At the TPSS level, K<sub>3</sub>Mo<sub>2</sub>O<sub>7</sub>Br [P6<sub>3</sub>/mmc] shows a calculated band gap of 3.3 eV. According to DFT-PBEsol, ordered Ba0.5Sr0.5HfO3 [P4/mmm] (P4/mmm-ordered, unlike-pair fraction 67%) has a calculated band gap of 3.5 eV.